Simulation summary

Compound; Symmetry; System; Method; Remark; Result
monoclinic HfSn₄S₁₀; C2/m, No. 12; -; MACE-MPA-0+D3(BJ) (machine-learned potential); -; bulk modulus K 43 GPa
rhombohedral InAlAsSb; R3m, No. 160; Mg_In, 1 out of 7; GGA-PBE; doubtful; lattice parameter c 21.44 Å
trigonal HfZr₂N₃; P-3m1, No. 164; -; LDA; -; "C33 463.9 GPa; C44 214.7 GPa; Poisson's ratio (Voigt–Reuss–Hill average) 0.252"
monoclinic TaNbAs₄; Cm, No. 8; (010) surface, film thickness 10.1 Å; LDA; -; WF 4.77 eV
LiSbSe2; P21/m; Ge substituting for Sb, 25% Ge; HSE; doubtful: a missing or small moment may come from starting with too little spin, or none; "net spin magnetic moment per cell 0.000 μB; largest atomic spin magnetic moment 0.000 μB"
rhombohedral GaAlAsSb; R3m, No. 160; (11-20) surface, film thickness 4.2 Å; AM05; -; calculated E_gap 1.62 eV
zinc-blende HgSe; -; neutral Hg_Se, 32-atom supercell, Hg-rich conditions; GGA-PBEsol; -; formation energy 1.49 eV
AlGa3N4; Cm; (010) surface, 4.7 Å film; PET-OMat-S (machine-learned potential); -; specific surface energy 1.88 J/m^2
monoclinic OsFeSb₃As; Pm, No. 6; -; GGA-PBEsol; -; atomic volume 19.2 A^3/atom
tetragonal Fe₂CoNi; I4/mmm, No. 139; -; GGA-PBE; -; "D(E) averaged from about 0.2 eV below to about 0.2 eV above EF 1.003 states/eV per atom; average Fermi velocity 2.930 10⁵ m/s; spin polarization near EF -68.40 %; largest atomic spin magnetic moment 2.693 μB"
TaNbN; P3m1; -; PW91; doubtful: it includes the strain energy of another functional's geometry; enthalpy of formation -0.96 eV per atom
Cd5STe4; R3m; (11-20) surface, 6.9 Å film; r²SCAN; -; ionisation energy 5.64 eV
δ-WN; P-6m2; (11-20) surface, 4.3 Å film; GGA-PBE; -; D(E) averaged from about 0.2 eV below to about 0.2 eV above EF 0.656 states/eV per atom
rhombohedral FePdSi₄; R-3m, No. 166; -; GGA-PBEsol; -; D(E) averaged from about 0.4 eV below to about 0.4 eV above EF 0.404 states/eV per atom
tetragonal LiGaO₂; P4₁2₁2, No. 92; (001) surface, film thickness 9.6 Å; SevenNet-l3i5 (machine-learned potential); -; specific surface energy 1.28 J/m^2
Ag2LiCl2Br; P3m1; (11-20) surface, 7.7 Å film; LAK; -; ionisation energy 6.52 eV
pyrite-type SiP2; Pa-3; neutral Si-on-P antisite, 24-atom cell; r²SCAN; -; D(E) averaged from about 0.4 eV below to about 0.4 eV above EF 0.172 states/eV per atom
tetragonal TaNiAl₂; I-4m2, No. 119; -; EAM (force field); "doubtful: it relaxed to a cell whose proportions differ from the given one's by over 8%; without LO-TO splitting"; highest Γ-point phonon frequency 312 cm-1
zinc-blende FeN; -; (110) surface, film thickness 10.3 Å; GGA-PBEsol; doubtful; WF 5.22 eV
monoclinic SiO₂; C2, No. 5; B_Si (site 1 of 3), 1 out of 8; GGA-PBE; -; "net spin magnetic moment per cell 1 μB; largest atomic spin magnetic moment 0.308 μB"
GaAlNP; P3m1; (11-20) surface, 7.0 Å film; PBEsol+D3; -; EA 4.27 eV
monoclinic GeSnO₄; C2, No. 5; -; GGA-PBEsol; -; highest Γ-point phonon frequency of the simulation cell 897.9 cm-1
orthorhombic MnCoPd₂; Pmmm, No. 47; -; revPBE; -; magnetic moment 1.60 μB per atom
monoclinic TaNbCN; Cm, No. 8; (010) surface, film thickness 6.0 Å; GGA-PBE; -; specific surface energy 2.74 J/m^2